Simulation summary

Q: What does LC-ωPBE-D3(BJ)/SMD//B3LYP-D4 with no outer waters give for the aqueous conversion of [Zn(C5H7NO4)(H2O)3] (trigonal bipyramidal, singlet, ligand bound by 1 amine N and 1 carboxyl O) to [Zn(C5H7NO4)(H2O)2] (trigonal bipyramidal, singlet, ligand bound by 1 amine N and 2 carboxyl O) (balanced by liquid water; ligand, in any protonation state: L-glutamate) (remark: not checked against measurements)?
A: The standard Gibbs energy change at 25 °C is -16.3 kJ/mol.

Task: estimate the LAK on r2SCAN geometries result for an O atom (bonded to 1 In and 2 Ga; 3.07 Å from the defect) at an O vacancy (charge +2; the missing O was bonded to 1 In and 2 Ga; nearest metals Ga at 2.2 Å, In at 2.3 Å, Ga at 2.7 Å, Ga at 2.9 Å and Ga at 3.3 Å) in amorphous oxide of In and Ga in the atomic ratio 1:5 (remark: such values missed their lab check; a learned potential made the glass).
Answer: quadrupole coupling C_Q of ¹⁷O 5.34 MHz

Task: estimate the DFT (PBEsol) result for interstitial Co (Co_i) in c-BAs (q = +1, spin state 2S = 2) (remark: from a small supercell, whose images affect the defect strongly).
Answer: distance from Co to B (the 4 nearest B) 2.12 Å, stretching force constant between Co and B (the 4 nearest B) 3.4 eV/Å², distance from Co to As (the 6 nearest As) 2.46 Å and stretching force constant between Co and As (the 6 nearest As) 3.9 eV/Å²

Task: estimate the DFT (r2SCAN) result for an O atom (bonded to 3 In and 1 Ga; 3.21 Å from the defect) at an O vacancy holding one H (charge -1; as H on metal; the missing O was bonded to 4 In; nearest metals In at 2.0 Å, In at 2.1 Å, In at 2.3 Å, In at 2.4 Å and In at 3.8 Å) in amorphous oxide of In and Ga in the atomic ratio 1:1 (remark: such values missed their lab check; a learned potential made the glass; it may ionize in a larger cell; metals trap two of the electrons, and in HSE06 such forms are almost never as stable as charge +1).
Answer: quadrupole coupling C_Q of ¹⁷O 3.14 MHz and field-gradient asymmetry η 0.25

Task: estimate the hybrid DFT (HSE06) result for a Si atom (bonded to 1 H at 1.75 Å and 4 C at 1.90 to 1.96 Å; bonded to the added H; 5.2 Å into the 4H-SiC from the interface) at interstitial H (charge -1; 3.8 Å into the 4H-SiC from the interface) in a stack of (11-20) 4H-SiC with a nitrided SiO2 dielectric (remark: one small model of the interface).
Answer: intrinsic-atomic-orbital (IAO) charge of Si (ground state) 1.06 e

Task: estimate the RPBE//r2SCAN+rVV10 result for the ligand transfer O* + PCl3 → O-PCl2* + Cl*, which hands Cl to a top Mg atom (originally bonded to 5 O) on clean MgO(100) (lateral cell area of 1.41 nm²) (remark: not checked against measurements; a higher saddle may lie on the way; the saddle covers only a later part of the step; the saddle may be that of another motion).
Answer: activation barrier (from the adsorbed state) 0.44 eV and transition-state energy (relative to the separated reactants) -0.01 eV

Q: What does DFT (r2SCAN) give for a Si dangling bond (backed by two Si and one Ge, a centre of the Pb family) with added OH near the interface of SiO2 on Si0.75Ge0.25(001) strained to Si (0.9 Å into the Si0.75Ge0.25 from interface 1) (remark: one site in one model; shallow levels aren't counted; a lower structure may be missing; includes a wider rearrangement of the stack)?
A: The stable charge across the gap of Si0.75Ge0.25 is 0.00 e.

Task: estimate the r2SCAN molecular dynamics result for the recoil ejection of Mo from the surface of initially adsorbate-free Mo(110) slab with H added at an areal density of 10.7 nm⁻² (outward kick perpendicular to the surface on the Mo atom (10 Mo-Mo plus 3 Mo-H surface bonds, 1.06 Å below the top atom), 0.84 nm² supercell at 0 K, one trajectory after 8.651 eV recoil).
Answer: force pulling the Mo back (at 13.95 fs) 2.99 eV/Å, force pulling the Mo back (at 27.15 fs) 2.51 eV/Å, force pulling the Mo back (at 42.55 fs) 2.47 eV/Å, force pulling the Mo back (at 57.95 fs) 2.49 eV/Å, force pulling the Mo back (at 77.75 fs) 2.18 eV/Å and force pulling the Mo back (at 104.15 fs) 1.56 eV/Å